Computed values

Task: estimate the RPBE ΔSCF on r²SCAN+rVV10 geometries result for a surface Ir atom (bonded to 9 Ir, and to Cl and W of the adsorbate; 0.2 Å above the adsorbate-free surface's top heavy atom; one of 2 alike) beside reacted WCl6 (split into Cl5W (on Ir) and Cl (on Ir)) on adsorbate-free Ir(111) (coverage 0.98 × 10¹⁴ cm⁻²) (remark: its lab check passed, but had no case like this; other products may be lower).
Answer: Ir 4f7/2 core-level binding energy relative to EF (calibrated against one experimental peak) 60.61 eV and Ir 4f7/2 binding energy shift relative to the substrate peak -0.20 eV

Q: What does scalar-relativistic r²SCAN give for a pair of neutral Co and Hf atoms in vacuum (lowest state found, head-on (180° c.m. scattering), c.m. energies) (remark: not checked against measurements; r2SCAN's free Co atom has a configuration that isn't the lowest in CCSD(T); lacks spin-orbit coupling, which matters here)?
A: The classical turning point at 1 eV is 1.575 Å, the classical turning point at 3 eV is 1.520 Å, the classical turning point at 10 eV is 1.403 Å, the classical turning point at 30 eV is 1.246 Å and the classical turning point at 100 eV is 1.035 Å.

Q: What does r²SCAN+rVV10 give for the reaction MoF6 → MoF5* + F* on O-precovered W(110) (θ = 0.5 ML, threefold hollows, 2×1 structure) (lateral cell area: 1.13 nm²)?
A: The Mo–F separation at the saddle point for the bond that breaks is 2.21 Å, the lower limit on the imaginary-mode wavenumber at the TS is 102 cm^-1 and the zero-point energy difference between the transition state and the separated reactants is -0.02 eV.

Task: estimate the PBEsol ΔSCF on HSE06 geometries result for a Si atom (bonded to 4 O at 1.61 to 1.63 Å; 5.2 Å from the defect's centre; 1.4 Å into the amorphous SiO2 from the interface) at interstitial H (charge -1; 0.7 Å into the amorphous SiO2 from the interface) in a stack of SiO2/strained-Si0.75Ge0.25(001) (in-plane lattice constant of Si) (remark: atoms' shifts narrowly missed their lab check; one small model of the interface; the alloy is an ordered stand-in; the frozen core made Si's shifts 12% too large in test molecules; includes this model's interface dipole).
Answer: Si 2p core-level shift relative to the mean binding energy inside defect-free Si0.75Ge0.25 3.16 eV, initial-state term of the Si 2p XPS chemical shift, measured from the mean peak position within the Si0.75Ge0.25 layer of the defect-free model 1.27 eV and Si 2p CLS, final-state term (zero at the mean line inside defect-free Si0.75Ge0.25) 1.89 eV

Q: What does transition-state theory with Eckart tunneling on PBE0-D3(BJ)//ωB97X-D3(BJ) give for gas-phase silyl group transfer between Nb(CH3)3Cl2 and SiH4 producing Nb(SiH3)(CH3)3Cl and HCl (remark: not checked against measurements)?
A: The log10 k_HPL at 100 °C (k in cm³/molecule/s) is -35.1, the log10 k_HPL at 200 °C (k in cm³/molecule/s) is -30.3, the log10 k_HPL at 300 °C (k in cm³/molecule/s) is -27.1 and the log10 k_HPL at 400 °C (k in cm³/molecule/s) is -24.9.

Task: estimate the r2SCAN result for an additional tin atom in the amorphous Ti42Si8N50 matrix (seeded in the largest open-volume sites and relaxed, site-averaged) (remark: not checked against measurements; a learned potential made the glass; the glass settled further at some sites).
Answer: solution energy relative to bulk Sn 0.81 eV

Task: estimate the transition-state theory on RPBE result for an isolated Ru adatom on Cu(100) covered with 0.25 ML of C (remark: not checked against measurements; the adatom is metastable, as it's lower once it enters or rearranges the surface; the added element's arrangement is assumed; the prefactor is assumed, and may be tenfold off).
Answer: hopping rate per path in the easiest direction at 25 °C 4e+06 s⁻¹, hopping rate per path in the easiest direction at 100 °C 8.9e+07 s⁻¹, hopping rate per path in the easiest direction at 250 °C 3.2e+09 s⁻¹ and hopping rate per path in the easiest direction at 400 °C 2.6e+10 s⁻¹

Q: What does r2SCAN give for an O atom (neighbours Zn at 1.91 Å (which has 4 O), Zn at 1.97 Å (4 O), Zn at 2.07 Å (4 O), In at 2.20 Å (5 O); 2.55 Å from the defect) at interstitial H (charge -1; as H on metal; nearest metals Zn at 1.7 Å, In at 1.8 Å, Zn at 2.5 Å, In at 2.8 Å and Zn at 3.3 Å) in amorphous InZnO_x (In/Zn = 1/1) (remark: not checked against measurements; a learned potential made the glass; usually not the lowest form at this charge; without the cell's charged background, about 0.2 eV higher per unit of positive charge; with the core hole its sign may differ)?
A: The ΔEB(O 1s, initial state) with respect to the pristine-film O average is -0.17 eV and the O 1s binding energy shift in the initial-state approximation, relative to the same atom without the defect is -0.59 eV.